First-principles data

crystal	space group	system	method	remark	result
SnGe2STe2	Pm	Li substituting for Sn (next to 3 S and 3 Te), 1 in 4	r²SCAN	doubtful: the result may have an error that comes from the set-up or the analysis	⟨dNN⟩ (dopant site, 6-fold coordination) 3.052 Å
LuCuO2	P63/mmc	Ti substituting for Lu, 1 in 8	r²SCAN	doubtful: the run may have ended in a false, metastable or unconverged electronic or spin state	⟨dNN⟩ (dopant site, 6-fold coordination) 2.109 Å
Ba2WO5	Pnma	Li substituting for W, 1 in 4	r²SCAN	-	⟨dNN⟩ (dopant site, 6-fold coordination) 2.066 Å; change in average atomic volume -0.081 %
Sc2Rh5B2Si	P4/mbm	N substituting for B, 1 in 8	r²SCAN	doubtful: the result may have an error that comes from the set-up or the analysis	⟨dNN⟩ (dopant site, 6-fold coordination) 2.201 Å
HfZrNb2N4	P-1	O substituting for N (next to 1 Hf, 3 Nb and 2 Zr), 1 in 16	r²SCAN	doubtful: the cells may differ in a second way, such as a distortion that only some of them made, so their differences needn't come from the stated change	⟨dNN⟩ (dopant site, 6-fold coordination) 2.379 Å
MoN	P31c, trigonal	platinum on the molybdenum site (Pt(Mo)) (site 1 of 2), 1 in 24	r²SCAN	doubtful: a reported test of magnetic order or of stability may not show what is said of it	⟨dNN⟩ (dopant site, 6-fold coordination) 2.311 Å
Sn₂Pb₃S₃Se₂	Cm, monoclinic	arsenic on the selenium site (As(Se)) (next to 6 Pb), 1 in 6	r²SCAN	-	⟨dNN⟩ (dopant site, 6-fold coordination) 2.971 Å
Ti₂CaO₄	Cmcm, orthorhombic	phosphorus on the titanium site (P(Ti)), 25% P	r²SCAN	-	⟨dNN⟩ (dopant site, 6-fold coordination) 2.497 Å; change in average atomic volume 10.29 %
Bi₂In₂Se₅	P-3m1, trigonal	gallium on the indium site (Ga(In)), 1 in 14	rVV10	doubtful: the cells may differ in a second way, such as a distortion that only some of them made, so their differences needn't come from the stated change	⟨dNN⟩ (dopant site, 6-fold coordination) 3.074 Å
Zr₄P₃S	R-3m, rhombohedral	hafnium on the zirconium site (Hf(Zr)) (next to 6 P), 1 in 16	r²SCAN	-	⟨dNN⟩ (dopant site, 6-fold coordination) 2.621 Å
ordered TaW₀.₅Mo₂.₅N₄	P3m1, trigonal	bismuth on the molybdenum site (Bi(Mo)) (site 2 of 5), 20% Bi	r²SCAN	doubtful: a label or description may not fit the structure that was computed	⟨dNN⟩ (dopant site, 6-fold coordination) 2.777 Å
ordered Sc₀.₆₂₅In₀.₃₇₅N	P4mm, tetragonal	sulfur on the nitrogen site (S(N)) (site 8 of 8), 6.25% S	r²SCAN	-	⟨dNN⟩ (dopant site, 6-fold coordination) 2.816 Å; change in average atomic volume 9.802 %